First-principles data

triclinic C$_{11}$H$_{15}$NO$_{5}$ (P$\bar{1}$) by r2SCAN+rVV10 shifted to the HSE06 gap -> onset of direct absorption at 1 per μm 3.42 eV, theoretical onset above band gap 0.00 eV, onset of direct absorption at 10 per μm 5.11 eV, direct absorption at 589 nm 0.00 per μm, efficiency of an ideal solar cell 0.5 μm thick by direct absorption 1.5 %
triclinic C$_{3}$H$_{20}$Cl$_{2}$N$_{2}$O$_{5}$Pt (P$\bar{1}$) by r2SCAN+rVV10 shifted to the HSE06 gap -> onset of direct absorption at 1 per μm 4.53 eV, theoretical onset above band gap 0.78 eV, onset of direct absorption at 10 per μm 5.16 eV, direct absorption at 589 nm 0.00 per μm, efficiency of an ideal solar cell 0.5 μm thick by direct absorption 0.1 %
C9H9NO5S (P-1) by r2SCAN+rVV10 shifted to the HSE06 gap -> onset of direct absorption at 1 per μm 3.56 eV, theoretical onset above band gap 0.07 eV, onset of direct absorption at 10 per μm 3.67 eV, direct absorption at 589 nm 0.00 per μm, efficiency of an ideal solar cell 0.5 μm thick by direct absorption 1.1 %
tetragonal Cs$_{2}$PaOBr$_{5}$ (I4mm) by r2SCAN+rVV10 shifted to the HSE06 gap -> onset of direct absorption at 1 per μm 4.59 eV, theoretical onset above band gap 0.19 eV, onset of direct absorption at 10 per μm 4.74 eV, direct absorption at 589 nm 0.00 per μm, efficiency of an ideal solar cell 0.5 μm thick by direct absorption 0.0 %
monoclinic Li(NH$_{3}$)At (P2$_{1}$) by r2SCAN+rVV10 shifted to the HSE06 gap -> onset of direct absorption at 1 per μm 4.29 eV, theoretical onset above band gap 0.08 eV, onset of direct absorption at 10 per μm 4.99 eV, direct absorption at 589 nm 0.00 per μm, efficiency of an ideal solar cell 0.5 μm thick by direct absorption 0.0 %
orthorhombic PbO (lead monoxide) (Fmm2) by r2SCAN+rVV10 shifted to the HSE06 gap -> onset of direct absorption at 1 per μm 2.98 eV, theoretical onset above band gap 0.27 eV, onset of direct absorption at 10 per μm 3.46 eV, direct absorption at 589 nm 0.00 per μm, efficiency of an ideal solar cell 0.5 μm thick by direct absorption 4.3 %
monoclinic C$_{8}$H$_{10}$Mn$_{3}$N$_{8}$O$_{10}$ (P2$_{1}$/c) by r2SCAN+rVV10 shifted to the HSE06 gap -> onset of direct absorption at 1 per μm 3.00 eV, theoretical onset above band gap 0.05 eV, onset of direct absorption at 10 per μm 3.90 eV, direct absorption at 589 nm 0.00 per μm, efficiency of an ideal solar cell 0.5 μm thick by direct absorption 2.4 %
triclinic RbCoAsF$_{6}$ (P1) by r2SCAN+U shifted to the HSE06 gap -> onset of direct absorption at 1 per μm 5.66 eV, theoretical onset above band gap 0.65 eV, onset of direct absorption at 10 per μm 6.85 eV, direct absorption at 589 nm 0.00 per μm, efficiency of an ideal solar cell 0.5 μm thick by direct absorption 0.0 %
Cs4HBr2Cl (P2/m) by r2SCAN+rVV10 shifted to the HSE06 gap -> onset of direct absorption at 1 per μm 4.56 eV, theoretical onset above band gap 0.20 eV, onset of direct absorption at 10 per μm 4.80 eV, direct absorption at 589 nm 0.00 per μm, efficiency of an ideal solar cell 0.5 μm thick by direct absorption 0.0 %
triclinic C$_{12}$H$_{4}$F$_{4}$I$_{2}$N$_{2}$ (P$\bar{1}$) by r2SCAN+rVV10 shifted to the HSE06 gap -> onset of direct absorption at 1 per μm 3.30 eV, theoretical onset above band gap 0.09 eV, onset of direct absorption at 10 per μm 4.59 eV, direct absorption at 589 nm 0.00 per μm, efficiency of an ideal solar cell 0.5 μm thick by direct absorption 2.0 %
RbLiHgBr4 (P21/m) by r2SCAN+rVV10 shifted to the HSE06 gap -> onset of direct absorption at 1 per μm 3.33 eV, theoretical onset above band gap 0.03 eV, onset of direct absorption at 10 per μm 3.76 eV, direct absorption at 589 nm 0.00 per μm, efficiency of an ideal solar cell 0.5 μm thick by direct absorption 2.0 %
CaHCl3 (P21/c) by r2SCAN+rVV10 shifted to the HSE06 gap -> onset of direct absorption at 1 per μm 7.25 eV, theoretical onset above band gap 0.06 eV, onset of direct absorption at 10 per μm 7.42 eV, direct absorption at 589 nm 0.00 per μm, efficiency of an ideal solar cell 0.5 μm thick by direct absorption 0.0 %
FrCeCdSe3 (Cmcm) by r2SCAN+rVV10 shifted to the HSE06 gap -> onset of direct absorption at 1 per μm 3.67 eV, theoretical onset above band gap 0.66 eV, onset of direct absorption at 10 per μm 4.65 eV, direct absorption at 589 nm 0.00 per μm, efficiency of an ideal solar cell 0.5 μm thick by direct absorption 1.1 %
tetragonal NH$_{4}$FeCl$_{4}$ (I4$_{1}$/a) by r2SCAN+U+rVV10 shifted to the HSE06 gap -> onset of direct absorption at 1 per μm 3.72 eV, theoretical onset above band gap 0.08 eV, onset of direct absorption at 10 per μm 3.82 eV, direct absorption at 589 nm 0.00 per μm, efficiency of an ideal solar cell 0.5 μm thick by direct absorption 0.5 %
hexagonal KSc(C$_{2}$O$_{4}$)$_{2}$·2H$_{2}$O (P6$_{2}$22) by r2SCAN+rVV10 shifted to the HSE06 gap -> onset of direct absorption at 1 per μm 5.44 eV, theoretical onset above band gap 0.30 eV, onset of direct absorption at 10 per μm 5.95 eV, direct absorption at 589 nm 0.00 per μm, efficiency of an ideal solar cell 0.5 μm thick by direct absorption 0.0 %
monoclinic Na$_{2}$H$_{4}$TeO$_{6}$ (sodium tellurate dihydrate) (C2/c) by r2SCAN+rVV10 shifted to the HSE06 gap -> onset of direct absorption at 1 per μm 5.18 eV, theoretical onset above band gap 0.26 eV, onset of direct absorption at 10 per μm 6.03 eV, direct absorption at 589 nm 0.00 per μm, efficiency of an ideal solar cell 0.5 μm thick by direct absorption 0.0 %
TiSe2O5 (C2/c) by r2SCAN+U+rVV10 shifted to the HSE06 gap -> onset of direct absorption at 1 per μm 2.89 eV, theoretical onset above band gap 0.11 eV, onset of direct absorption at 10 per μm 2.99 eV, direct absorption at 589 nm 0.00 per μm, efficiency of an ideal solar cell 0.5 μm thick by direct absorption 5.6 %
orthorhombic K$_{2}$LiCaBr$_{5}$ (Cmc2$_{1}$) by r2SCAN+rVV10 shifted to the HSE06 gap -> onset of direct absorption at 1 per μm 5.82 eV, theoretical onset above band gap 0.15 eV, onset of direct absorption at 10 per μm 6.63 eV, direct absorption at 589 nm 0.00 per μm, efficiency of an ideal solar cell 0.5 μm thick by direct absorption 0.0 %
monoclinic CsTlZnBr$_{4}$ (P2$_{1}$/m) by r2SCAN shifted to the HSE06 gap with spin–orbit coupling -> onset of direct absorption at 1 per μm 4.22 eV, theoretical onset above band gap 0.16 eV, onset of direct absorption at 10 per μm 4.55 eV, direct absorption at 589 nm 0.00 per μm, efficiency of an ideal solar cell 0.5 μm thick by direct absorption 0.0 %
monoclinic CaU$_{2}$Si$_{2}$O$_{10}$(OH)$_{2}$·5H$_{2}$O (P2$_{1}$) by r2SCAN shifted to the HSE06 gap -> onset of direct absorption at 1 per μm 4.26 eV, theoretical onset above band gap 0.29 eV, onset of direct absorption at 10 per μm 4.33 eV, direct absorption at 589 nm 0.00 per μm, efficiency of an ideal solar cell 0.5 μm thick by direct absorption 0.0 %
rhombohedral TlSc$_{3}$(BO$_{3}$)$_{4}$ (R32) by r2SCAN shifted to the HSE06 gap -> onset of direct absorption at 1 per μm 3.13 eV, theoretical onset above band gap 0.31 eV, onset of direct absorption at 10 per μm 3.84 eV, direct absorption at 589 nm 0.00 per μm, efficiency of an ideal solar cell 0.5 μm thick by direct absorption 3.7 %
monoclinic KMgFe(PO$_{4}$)$_{2}$ (P2$_{1}$/c) by r2SCAN+U shifted to the HSE06 gap -> onset of direct absorption at 1 per μm 4.04 eV, theoretical onset above band gap 0.00 eV, onset of direct absorption at 10 per μm 4.16 eV, direct absorption at 589 nm 0.00 per μm, efficiency of an ideal solar cell 0.5 μm thick by direct absorption 0.0 %
triclinic Tm$_{2}$(C$_{2}$O$_{4}$)$_{3}$·6H$_{2}$O (P$\bar{1}$) by r2SCAN+rVV10 shifted to the HSE06 gap (remark: 4f levels left out) -> onset of direct absorption at 1 per μm 5.31 eV, theoretical onset above band gap 0.10 eV, onset of direct absorption at 10 per μm 6.33 eV, direct absorption at 589 nm 0.00 per μm, efficiency of an ideal solar cell 0.5 μm thick by direct absorption 0.0 %
orthorhombic LiCaTa$_{2}$O$_{6}$F (Imma) by r2SCAN shifted to the HSE06 gap -> onset of direct absorption at 1 per μm 5.73 eV, theoretical onset above band gap 0.39 eV, onset of direct absorption at 10 per μm 5.90 eV, direct absorption at 589 nm 0.00 per μm, efficiency of an ideal solar cell 0.5 μm thick by direct absorption 0.0 %
monoclinic C$_{14}$H$_{16}$CdN$_{2}$O$_{6}$S (C2/c) by r2SCAN+rVV10 shifted to the HSE06 gap -> onset of direct absorption at 1 per μm 3.59 eV, theoretical onset above band gap 0.08 eV, onset of direct absorption at 10 per μm 3.78 eV, direct absorption at 589 nm 0.00 per μm, efficiency of an ideal solar cell 0.5 μm thick by direct absorption 0.9 %
monoclinic RbUF$_{5}$ (P2$_{1}$/c) by r2SCAN+U shifted to the HSE06 gap -> onset of direct absorption at 1 per μm 3.89 eV, theoretical onset above band gap 0.44 eV, onset of direct absorption at 10 per μm 7.27 eV, direct absorption at 589 nm 0.00 per μm, efficiency of an ideal solar cell 0.5 μm thick by direct absorption 0.5 %
monoclinic Sc(SO$_{4}$)(OH) (C2/c) by r2SCAN shifted to the HSE06 gap -> onset of direct absorption at 1 per μm 6.82 eV, theoretical onset above band gap 0.14 eV, onset of direct absorption at 10 per μm 7.09 eV, direct absorption at 589 nm 0.00 per μm, efficiency of an ideal solar cell 0.5 μm thick by direct absorption 0.0 %
monoclinic Na$_{2}$VSiO$_{4}$(CO$_{3}$) (P2$_{1}$/m) by r2SCAN+U shifted to the HSE06 gap -> onset of direct absorption at 1 per μm 3.03 eV, theoretical onset above band gap 0.14 eV, onset of direct absorption at 10 per μm 4.67 eV, direct absorption at 589 nm 0.00 per μm, efficiency of an ideal solar cell 0.5 μm thick by direct absorption 3.5 %
hexagonal Eu$_{7}$Cl$_{2}$F$_{12}$ (P$\bar{6}$) by r2SCAN shifted to the HSE06 gap -> onset of direct absorption at 1 per μm 3.36 eV, theoretical onset above band gap 0.37 eV, onset of direct absorption at 10 per μm 4.40 eV, direct absorption at 589 nm 0.00 per μm, efficiency of an ideal solar cell 0.5 μm thick by direct absorption 2.1 %
NiSb2O4 (P42/mbc) by r2SCAN+U shifted to the HSE06 gap -> onset of direct absorption at 1 per μm 3.46 eV, theoretical onset above band gap 0.45 eV, onset of direct absorption at 10 per μm 4.23 eV, direct absorption at 589 nm 0.00 per μm, efficiency of an ideal solar cell 0.5 μm thick by direct absorption 1.4 %
tetragonal Sn$_{2}$OF$_{2}$ (P4$_{2}$/nmc) by r2SCAN shifted to the HSE06 gap -> onset of direct absorption at 1 per μm 3.61 eV, theoretical onset above band gap 0.53 eV, onset of direct absorption at 10 per μm 3.79 eV, direct absorption at 589 nm 0.00 per μm, efficiency of an ideal solar cell 0.5 μm thick by direct absorption 1.1 %
K3La2NdO6 (C2/m) by r2SCAN shifted to the HSE06 gap (remark: 4f levels left out) -> onset of direct absorption at 1 per μm 5.22 eV, theoretical onset above band gap 0.02 eV, onset of direct absorption at 10 per μm 5.56 eV, direct absorption at 589 nm 0.00 per μm, efficiency of an ideal solar cell 0.5 μm thick by direct absorption 0.0 %